Simulation summary

Calculations on the reactant complex of the gas-phase protolysis NbI5 + CH3CH(CH3)OH → Nb(CH3CH(CH3)O)I4 + HI (singlet) with ωB97X-D3(BJ) yield a r_H–I (bond formed during the reaction) of 2.87 Å and a H-I MBO (bond formed on reaction) of 0.00.